Crystal; Symmetry; System; Method; Remark; Result; expt.
NiPtGe2; P21/m; -; DFT (r2SCAN); -; formation energy -0.4 eV atom⁻¹; -
Ho3SnSe2; P-3m1; -; r2SCAN+rVV10; 4f levels left out; calculated bandgap energy 0.0 eV; -
Ni2Si3; P6_3/mmc; (0001) surface; DFT (r2SCAN); on (0001), O next to Si, H to Ni; adsorption energy ΔE_ads of H2O dissociated into neighboring fragments, calculated with r2SCAN -1.23 eV; -
InAlSb2; P-4m2; -; an optimally tuned hybrid (PBE-based); -; "short-range HFX fraction α_SR (tuned) 27.5 %; Wannier spread Ω of the orbital used for tuning 4.56 Å²"; -
Lu2MgS4; Fd-3m; (100) surface; r2SCAN+rVV10; may be polar; surface energy σ 1.1 J/m2; -
Mn24GeSi7O32F16; Cm; -; r2SCAN+U; -; atomic volume 12 Å³ per atom; -
Mg4PdGa; F-43m; (110) surface; DFT (r2SCAN); -; surface energy σ 1.0 J/m2; -
Rb2Se2; P-62m; -; r2SCAN+rVV10; -; "crystallographic density D_x 3.58 g cm⁻³; energy relative to competing phases 14 meV atom⁻¹; cohesive energy per atom 2.87 eV atom⁻¹"; -
InRuO4; P2_1/c; -; r2SCAN+rVV10; -; "crystallographic density D_x 6.67 g cm⁻³; energy relative to competing phases 8 meV atom⁻¹; cohesive energy per atom 4.87 eV atom⁻¹"; -
Sr3N2 (strontium nitride); Ia-3; -; r2SCAN+rVV10; -; formation energy -0.7 eV atom⁻¹; Sr3N2 (phase not stated): formation enthalpy = -91.4 kcal/mol (298 K)
YBO3; Pnma; -; hybrid DFT (HSE06); -; calculated direct band gap 6.72 eV; -
Hf3Zn3N; Fd-3m; -; revTPSS; -; "crystallographic density D_x 11.82 g cm⁻³; density of states at the Fermi level 0.52 per eV per atom"; -
PrIrAl6; P4/mmm; -; DFT (r2SCAN); 4f moments left out; total magnetic moment per atom 0.0 μ_B/atom; -
UNiOs2; P4/mmm; -; DFT (r2SCAN); -; "shear modulus μ 117 GPa; Young's modulus 306 GPa"; -
full-Heusler LiRhGa2; -; (331) surface; DFT (r2SCAN); -; work function φ 3.7 eV; -
ZnAl4S7; Pmn2_1; -; r2SCAN+rVV10; -; formation energy -1.1 eV atom⁻¹; -
Bi4Ge5IrO18; Pm; -; hybrid DFT (HSE06); -; calculated bandgap energy 2.4 eV; -
KGaTe2; I-42d; -; r2SCAN+rVV10; -; "crystallographic density D_x 4.30 g cm⁻³; energy relative to competing phases 51 meV atom⁻¹; cohesive energy per atom 3.03 eV atom⁻¹"; -
Ag4(SO4)Te; P2_13; (111) surface; DFT (r2SCAN); may be polar; surface energy σ 0.5 J/m2; -
Sm2CoGa3; Pmm2; -; r2SCAN+rVV10; -; "crystallographic density D_x 7.73 g cm⁻³; energy relative to competing phases 81 meV atom⁻¹; density of states at the Fermi level 0.53 per eV per atom"; -
MnCo3Ge2; P-3m1; -; DFT (r2SCAN); -; "max. atomic moment 3.34 μ_B; volume magnetization μ_0M 1.03 T; spin polarization ratio at the Fermi energy (absolute value) 48 %; magnetic energy difference ΔE = E_other − E_FM (lowest-energy other order) 17 meV per magnetic atom"; -
Sr3Pd2Zn2P4; P-3m1; -; DFT (r2SCAN); -; "crystallographic density D_x 5.16 g cm⁻³; energy relative to competing phases 1 meV atom⁻¹; cohesive energy per atom 3.72 eV atom⁻¹; density of states at the Fermi level 0.22 per eV per atom"; -
Zr4SiN2; Cmcm; -; DFT-PBEsol; -; bulk modulus B_0 189 GPa; -
YbBr2 (ytterbium(II) bromide); Pbca; -; DFT (r2SCAN); -; bulk modulus B_0 31 GPa; -